- OH-terminated m-ZrO2(-111) (4.5 bridging OH nm⁻²), N atom (in C6H18N3Ti; bonded to 2 C and Ti) of the adsorbed product of the step O-H* + Ti(NMe2)4 → O-Ti(NMe2)3* + HNMe2, coverage 0.75 per nm²: r²SCAN on r²SCAN+rVV10 geometries (remark: the product may have lower forms) ground-state q_Bader(N) -1.23 e, final-state partial charge on N from Bader analysis, including the charge of the core hole -1.19 e, increase in the adsorbate's Bader electron population with the core hole (an overestimate of the charge transfer) 0.25
- GaN(10-10) with 1 ML of NH2 on Ga and 1 ML of H on N (1 ML = one per top-layer atom of that element), surface N atom (bonded to 2 H and Ga, and to Mo of the adsorbate; 0.1 Å above the adsorbate-free surface's top heavy atom) beside intact adsorbed MoO2Cl2, coverage 1.01 per nm²: r²SCAN on r²SCAN+rVV10 geometries ground-state q_Bader(N) -1.39 e, final-state partial charge on N from Bader analysis, including the charge of the core hole -1.30 e
- clean Si(100)-p(2×2) with buckled dimers, N atom (in C12H29N3Ta; bonded to 2 C and Ta; one of 2 alike) of reacted Ta(NtBu)(NEt2)3 (split into C12H29N3Ta (on Si) and C4H10N (on Si)), coverage 0.42 per nm²: r²SCAN on r²SCAN+rVV10 geometries (remark: other products may be lower) ground-state q_Bader(N) -1.27 e, final-state partial charge on N from Bader analysis, including the charge of the core hole -1.19 e, increase in the adsorbate's Bader electron population with the core hole (an overestimate of the charge transfer) 0.39, range of initial-state N 1s core-level shifts among like atoms (max − min) 0.14 eV